Calculated properties

r2SCAN+rVV10 gives amorphous Al2O3-Ta2O5 (27 mol% Ta2O5, balance Al2O3) (remark: a learned potential made the glass) a harmonic cV at 100 K of 0.162 J g⁻¹ K⁻¹, a harmonic cV at 150 K of 0.265 J g⁻¹ K⁻¹, a harmonic cV at 200 K of 0.353 J g⁻¹ K⁻¹, a harmonic cV at 250 K of 0.425 J g⁻¹ K⁻¹, a harmonic cV at 300 K of 0.481 J g⁻¹ K⁻¹ and a harmonic cV at 400 K of 0.558 J g⁻¹ K⁻¹.

r2SCAN+rVV10 gives amorphous MgO-Al2O3-HfO2 (29.4 mol% HfO2 and 22.7 mol% Al2O3, balance MgO) (remark: a learned potential made the glass) a harmonic cV at 500 K of 0.618 J g⁻¹ K⁻¹ and a harmonic cV at 600 K of 0.644 J g⁻¹ K⁻¹.

r²SCAN gives amorphous Ni38Co30Fe20B12 (remark: a learned potential made the glass; some cells are partly ordered) a harmonic cV at 500 K of 0.454 J g⁻¹ K⁻¹ and a harmonic cV at 600 K of 0.460 J g⁻¹ K⁻¹.

r2SCAN+rVV10 predicts that amorphous Se59Ge25Sb16 (remark: a learned potential made the glass) has a harmonic cV at 500 K of 0.291 J g⁻¹ K⁻¹ and a harmonic cV at 600 K of 0.293 J g⁻¹ K⁻¹.

r2SCAN+rVV10 predicts that amorphous WO3-doped ZnO (20 mol% WO3) (remark: a learned potential made the glass) has a harmonic cV at 100 K of 0.206 J g⁻¹ K⁻¹, a harmonic cV at 150 K of 0.285 J g⁻¹ K⁻¹, a harmonic cV at 200 K of 0.343 J g⁻¹ K⁻¹, a harmonic cV at 250 K of 0.386 J g⁻¹ K⁻¹, a harmonic cV at 300 K of 0.418 J g⁻¹ K⁻¹ and a harmonic cV at 400 K of 0.459 J g⁻¹ K⁻¹.

r2SCAN+rVV10 gives amorphous Si92B8 oxynitride with 91% N (remark: a learned potential made the glass) a harmonic cV at 500 K of 0.973 J g⁻¹ K⁻¹ and a harmonic cV at 600 K of 1.05 J g⁻¹ K⁻¹.

r2SCAN+rVV10 gives amorphous Si84Na16 oxide (remark: a learned potential made the glass) a harmonic cV at 100 K of 0.293 J g⁻¹ K⁻¹, a harmonic cV at 150 K of 0.446 J g⁻¹ K⁻¹, a harmonic cV at 200 K of 0.572 J g⁻¹ K⁻¹, a harmonic cV at 250 K of 0.676 J g⁻¹ K⁻¹, a harmonic cV at 300 K of 0.763 J g⁻¹ K⁻¹ and a harmonic cV at 400 K of 0.895 J g⁻¹ K⁻¹.

r²SCAN gives amorphous Mo55B17Ni17Co11 (remark: a learned potential made the glass) a harmonic cV at 100 K of 0.177 J g⁻¹ K⁻¹, a harmonic cV at 150 K of 0.238 J g⁻¹ K⁻¹, a harmonic cV at 200 K of 0.273 J g⁻¹ K⁻¹, a harmonic cV at 250 K of 0.294 J g⁻¹ K⁻¹, a harmonic cV at 300 K of 0.308 J g⁻¹ K⁻¹ and a harmonic cV at 400 K of 0.325 J g⁻¹ K⁻¹.